Calculated properties

[r2SCAN+rVV10] slab model of the cubic ZrO2 (110) surface (Fm-3m, free-standing, 8 cation layers), with 3 H2O taken up on each face per 36 Å² cell (remark: not checked against measurements; the film left that phase as it relaxed, and what it became depends on the search; some molecules are loosely bound and turn easily; sensitive to the arrangement of H): magnitude of the difference between its faces' vacuum levels = 1.25 eV
[HSE06//r2SCAN+rVV10] isolated H adatom on clean anatase TiO2(101) (remark: the same calculation in r2SCAN+rVV10 missed its lab check on barriers; the program warned about an electronic state): hopping diffusion barrier in the easiest direction = 0.890 eV, hopping diffusion barrier in the second easiest direction = 1.449 eV
[HSE06] interfacial O-vacancy–NH complex at the HfO2/Si(001) heterojunction, 0.3 Å into the amorphous HfO2 from interface 1, the upper (001) face of Si against HfO2 (remark: one site in one model; the defect moves or rebonds away from this site; a nearby site is lower; the passivant doesn't stay bonded at the defect; includes a wider rearrangement of the stack; its depth differs with its charge; not checked against measurements): binding energy (positive if bound) relative to a free NH radical (Fermi level at the VBM of Si) = 7.67 eV, binding energy (positive if bound) relative to a free NH radical (Fermi level at mid-gap of Si) = 6.55 eV
[r2SCAN+rVV10] otherwise H-terminated Si(110), band of the antisymmetric deformation of CH3 bonded to Si (2 modes per cell) at the reacting site after the step SiH3CH3(g) → SiH2CH3* + H* (at two bonded surface atoms (bare Ge and bare Ge)), 1.3 nm² cell (remark: the product may have lower forms): harmonic wavenumber (intensity-weighted mean) = 1443 cm-1, harmonic wavenumber with D in place of H = 1042 cm-1
[LC-ωPBE-D3(BJ)/SMD//B3LYP-D4] the aqueous cleavage of the Si-O bond of Si(OH)3-OB(OH)3⁻ (a cluster model of borosilicate glass) by H3PO4 with H3O⁺, 3 further explicit waters, etchant at 1 mol/L, its parts already together, an alternative to the lowest path found, associative path (remark: this method missed its lab check): Gibbs energy barrier at 25 °C (largest rise from the reactants or any minimum reached first) = 58.3 kJ/mol
[r²SCAN] interstitial N at the Σ5 (210)[001] symmetric tilt grain boundary in fcc Cu, one N atom per 0.14 nm² of boundary, pulled along its normal at 0 K with the lateral lattice held, 30-site bicrystal 3.6 Å across at its narrowest with boundaries 12 Å apart, strain counted from the clean bicrystal's length: distance between the Cu-N neighbours that the load stretches most (at 0% strain) = 2.06 Å, radius of the largest void, to the nearest nucleus (at 0% strain) = 2.1 Å
[r²SCAN] cubic MgZn7Se8 [F-43m], Sr_Mg, an ordered alloy: Bader charge of the Sr atom (defect charge 0) = 1.48 e
[ωB97M-V/C-PCM//B3LYP-D4] Si-C bond of SiF3-CH2F cleaved by water in aqueous solution (a cluster model of an as-made or plasma-treated low-k film), 3 further explicit waters, in pure water, associative path (remark: this method missed its lab check): Gibbs energy of the reactant complex relative to the separated reactants (25 °C) = 35.3 kJ/mol, Gibbs energy of the first transition state relative to the separated reactants (Si-O forms and H transfer, 25 °C) = 39.0 kJ/mol, Gibbs energy of the intermediate relative to the separated reactants (adduct, 25 °C) = 16.2 kJ/mol, Gibbs energy of the second transition state relative to the separated reactants (Si-C breaks and H transfer, 25 °C) = 139.0 kJ/mol, Gibbs energy of the product complex relative to the separated reactants (25 °C) = -92.5 kJ/mol
[harmonic transition-state theory on rev-vdW-DF2] cyclo[CH(SiH)CHCHCHCH]* → cyclo[CH(Si)CHCHCHCH]* + H* on the Mo/Si-terminated tetragonal MoSi2(110) surface (remark: this method missed its lab check on barriers): log10 of the forward rate constant in s⁻¹ (200 °C) = 7.9, log10 of the forward rate constant in s⁻¹ (300 °C) = 9.0, log10 of the forward rate constant in s⁻¹ (400 °C) = 9.8, log10 of the backward rate constant in s⁻¹ (300 °C, per site at unit coverages) = 10.5
[G0W0@ωB97X-D3(BJ)//ωB97X-D3(BJ)] gaseous CHF2Br, name: bromodifluoromethane (remark: not checked against measurements): binding energy of occupied level 9 (counted from the highest, with levels of like energy grouped) = 20.1 eV, binding energy of occupied level 10 (counted from the highest, with levels of like energy grouped) = 23.2 eV, binding energy of occupied level 11 (counted from the highest, with levels of like energy grouped) = 26.3 eV, binding energy of occupied level 12 (counted from the highest, with levels of like energy grouped) = 38.4 eV, binding energy of occupied level 13 (counted from the highest, with levels of like energy grouped) = 40.2 eV
[harmonic transition-state theory on r2SCAN+rVV10//rev-vdW-DF2] bond-breaking step RhCl3* → RhCl2* + Cl* on silicon-precovered rhodium (111), 9.9 Si nm⁻², 1.01 nm² cell (remark: the same calculation in rev-vdW-DF2 missed its lab check on clean surfaces' barriers; a bond is so stretched that an adsorbate may be little more than its pieces; it may split as it lands; the slab's lower magnetic state isn't used; may be too fast, as any rise to the separated fragments isn't counted): log10 of the forward rate constant in s⁻¹ (200 °C) = 9.4, log10 of the forward rate constant in s⁻¹ (300 °C) = 9.9, log10 of the forward rate constant in s⁻¹ (400 °C) = 10.3
[ωB97M-V/SMD//B3LYP-D4] second transition state in the aqueous cleavage of the Si-Si bond of Si(OH)3-Si(GeH3)3 (a cluster model of SiGe) by HF2⁻, 3 further explicit waters, etchant at 1 mol/L, associative path; at this point: Si-Si breaks (remark: the vibrations don't confirm a saddle): Si-Si Wiberg bond order (bond to the leaving group) = 0.33, intrinsic atomic orbital charge on the central Si = 1.85 e, intrinsic atomic orbital charge on the leaving Si = -0.37 e
[HSE06 on r2SCAN+rVV10 geometries] an α-In2Se3-type monolayer of Al2SSe2 (S-Al-Se-Al-Se from the bottom), relaxed from a polar start, fourfold metal below and sixfold above (remark: not checked against measurements; another form is lower than the polar one): computed band gap = 1.98 eV
[r²SCAN] cubic platinum (Pt) [Fm-3m], in tension along [100], other stresses relaxed (remark: a lower, probably false magnetic state was set aside; past the first instability in r2SCAN): distance between the Pt-Pt neighbours that the load stretches most (at 37.5% tensile strain) = 3.266 Å, distance between the Pt-Pt neighbours that the load stretches most (at 40% tensile strain) = 3.305 Å
[r2SCAN+rVV10] α-cristobalite SiO2(101) surface with 4.9 single silanol groups per nm², band of the antisymmetric N-C stretch of CH3 bonded to N (mixed with the rock of CH3 bonded to N; 3 modes per cell) at the reacting site before the step O-Mo(NMe2)3* → O-MoH(NMe2)2* + MeN=CH2 (earlier: Mo(NMe2)4 binds at O-H and loses NMe2 as HNMe2), 1.6 nm² cell: mean length of the stretching bonds = 1.458 Å, Cartesian force constant between the bond's two atoms (along the bond) = 18.4 eV/Å², share of the named motion in the band = 67 %
[LDA] O-deficient, C-doped tetragonal ZrO2 (P42/nmc) with 1.56% C on anion sites and 1.56% compensating vacancies on O sites, stress-free, Zr32CO62 cell (remark: the same calculation in r2SCAN+rVV10 missed its lab check): mean static permittivity (at fixed strain) = 38.7, lowest principal static permittivity (at fixed strain) = 21.3, middle principal static permittivity (at fixed strain) = 46.2, highest principal static permittivity (at fixed strain) = 48.7
[RPBE//rev-vdW-DF2] adsorbed AlH3(N(CH3)3) on CoAl(110) with mixed Al/Co termination and a precoverage of 6.6 CO per nm², 0.91 nm² cell (remark: the same calculation in rev-vdW-DF2 missed its lab check on clean surfaces; it may split as it lands): change in adsorption energy from the clean surface (positive if weaker) = 1.06 eV
[rev-vdW-DF2] bilayer of GaSe-type GaInS2 (S-Ga-In-S from the bottom) on SnSe2 in AbC AbbA stacking, sites lettered from the bottom, anions in capitals, strained to a common lattice (remark: not checked against measurements): valence band maximum relative to the vacuum above = -6.274 eV, conduction band minimum relative to the vacuum above = -5.630 eV
[r²SCAN] cubic iridium (Ir) [Fm-3m], (111) cleavage through a layer of substitutional Te on Ir sites, 3.91 Te per nm² or 1 per 4 primitive cells of the plane, neutral cell, cut between atomic planes 2.22 Å apart, with Te on the relaxed surface after cleaving: work function (of the face with Te) = 4.73 eV
[r2SCAN with a full core hole] amorphous Ga-Zn oxide (Ga:Zn = 1:2), O atom (neighbours Zn at 1.94 Å (which has 4 O), Zn at 1.99 Å (4 O), Zn at 2.00 Å (4 O), Zn at 2.00 Å (4 O)), defect-free, quenched sample 2, 1 eV broadening, energy scale calibrated to ZnO's measured peak (remark: not checked against measurements; a learned potential made the glass): peak cross-section of the O K-edge absorption (1st of 2 peaks) = 1.37 Mb, peak cross-section of the O K-edge absorption (2nd of 2 peaks) = 0.45 Mb
[HSE06-D3(BJ)//r2SCAN+rVV10] amorphous Si3N4 surface bearing 4.3 fluorine atoms and 4.3 NH groups per square nanometer, etch step (*N)2(*NH)SiF + HF(g) + H2O(g) → (*N)2SiF2···*NH2 + H2O(g) (HF adding across the Si-N back bond (to *NH), with H2O as the proton's relay), at the Si that starts bonded to F at 1.59, N at 1.69, N at 1.80 and N at 1.84 Å, 1.16 nm² cell (remark: not checked against measurements; its edge-sharing tetrahedra may be unusually reactive; one patch of a glass that a learned potential made; one site of one small amorphous model; other bonds change too; the surface is metastable, as it has a lower form): reaction energy (from the separated reactants to the separated products) = -2.69 eV
[LAK on r2SCAN geometries] amorphous 5:1:6 indium-gallium-zinc oxide, hydroxyl's H at interstitial H (charge -1; with two electrons trapped on metals) (remark: such values missed their lab check, which had only other elements; a learned potential made the glass; most sites may ionize in a larger cell; some sites aren't minima in HSE06; most sites include a lasting rearrangement of the glass; most sites are probably less stable than at charge +1): size of the quadrupole coupling C_Q of ²H (mean over the 8 sites where its O is bonded to 1 In and 1 Zn) = 0.246 MHz, size of the quadrupole coupling C_Q of ²H (mean over the 7 sites where its O is bonded to 1 In and 2 Zn) = 0.248 MHz
[HSE06 on r2SCAN geometries] amorphous Ga-Zn oxide (Ga:Zn = 5:1), Ga atom (neighbours O at 1.81, 1.85 and 1.85 Å; H at 1.62 Å; nearest metal Ga at 3.09 Å; 1.62 Å from the defect) at an O vacancy holding two H (charge 0; as two H on metals; the missing O was bonded to 3 Ga; nearest metals Ga at 1.8 Å, Ga at 2.1 Å, Ga at 2.2 Å, Ga at 3.1 Å and Zn at 3.4 Å) (remark: such values missed their lab check; a learned potential made the glass): quadrupole coupling C_Q of ⁷¹Ga = -10.3 MHz, field-gradient asymmetry η = 0.74
[PBEsol ΔSCF on r2SCAN+rVV10 geometries] hydroxylated bixbyite In2O3(111), with 3.4 bridging OH per nm², N atom (in NH2; bonded to 2 H, and to 2 In of the surface) of the adsorbed product of the step OH* + NH3 → NH2* + H2O, coverage 0.56 per nm² (remark: the product may have lower forms): core-level N 1s binding energy (from the vacuum level of the adsorbate-free surface, calibrated to one measured line) = 402.40 eV